Calculated properties

Compound & Case & Theory & Remark & Result \\
\hline
In-Ga-Zn oxide (amorphous, 3:1:2 metal atomic ratio) & O atom (bonded to 2 In and 1 Ga; 2.85 Å from the defect) at interstitial H (charge +1; as a hydroxyl; nearest metals Zn at 2.2 Å, Ga at 2.5 Å, Ga at 2.8 Å, Zn at 2.8 Å and In at 3.0 Å) & DFT (r2SCAN) & not checked against measurements; a learned potential made the glass; without the cell's charged background, about 0.2 eV higher per unit of positive charge; with the core hole its sign may differ & O 1s binding energy shift in the initial-state approximation, relative to the O mean in the pristine film -0.47 eV; change in the atom's initial-state O 1s binding energy on introducing the defect 0.14 eV \\
Ir(111)-(2×2) with 0.25 ML of O in fcc sites & surface O atom (bonded to Ir, and to P of the adsorbate; 0.9 Å above the adsorbate-free surface's top heavy atom) beside reacted PCl3 (split into Cl2P (on Ir and O) and Cl (on Ir)), coverage 0.98 per nm² & r2SCAN ΔSCF on r2SCAN+rVV10 geometries & its lab check passed, but had no case like this; other products may be lower & O 1s core-level binding energy (CLBE, Fermi-level reference, aligned to one measured peak) 530.30 eV \\